{"compound": "Zr2SOH2Br2", "space_group": "Pm", "method": "LDA", "formation energy from the elements [eV atom⁻¹]": -1.76}
{"compound": "CuInBr4", "space_group": "C2/m", "method": "r2SCAN", "remark": "doubtful: it includes the strain energy of another functional's geometry", "formation energy from the elements [eV atom⁻¹]": -0.88}
{"compound": "SrCoF6", "space_group": "R-3m", "method": "HSE06", "remark": "doubtful: the cell isn't fully relaxed", "formation energy from the elements [eV atom⁻¹]": -2.56}
{"compound": "Ba3MgTa2S9", "space_group": "P-3m1", "method": "WC", "remark": "doubtful: it includes the strain energy of another functional's geometry", "formation energy from the elements [eV atom⁻¹]": -1.64}
{"compound": "C10H10Au2Cl2N2Se2", "space_group": "P-1", "method": "LDA", "remark": "doubtful: it includes the strain energy of another functional's geometry", "formation energy from the elements [eV atom⁻¹]": 0.03}
{"compound": "TaSn2PtS8", "space_group": "P2/m", "method": "SCAN+rVV10", "remark": "doubtful: it includes the strain energy of another functional's geometry", "formation energy from the elements [eV atom⁻¹]": -0.61}
{"compound": "Ta5WCo4", "space_group": "P4/mmm", "method": "RPA@r²SCAN", "formation energy from the elements [eV atom⁻¹]": -0.03}
{"compound": "CoPtNi2Si4", "space_group": "Amm2", "system": "Amm2 order with 50% unlike pairs", "method": "SevenNet-0 (machine-learned potential)", "remark": "doubtful: it relaxed to a cell whose proportions differ from the given one's by over 8%", "formation energy from the elements [eV atom⁻¹]": -0.36}